Calculated properties

## ordered Zr$_{0.5}$Ti$_{0.5}$Ni$_3$ (space group Cmmm, orthorhombic)
r²SCAN+rVV10 results
density of states within about 0.4 eV of the Fermi level: 0.864 states/eV per atom
energy of mixing from TiNi3 and ZrNi3 in the I4/mmm structure: 15.28 meV/atom

## MgScAu$_2$ (space group P6$_3$/mmc, hexagonal)
HSE12 results
remark: doubtful: it includes the strain energy of another functional's geometry
energy relative to the Fm-3m structure: 29.79 meV/atom

## Au2GeTe3 (space group Imm2)
r2SCAN results
remark: without LO-TO splitting
highest zone-center phonon: 207 cm⁻¹

## Ta$_3$Ru$_4$Cu (space group Pmmm, orthorhombic)
SG4 results
formation energy: -0.28 eV per atom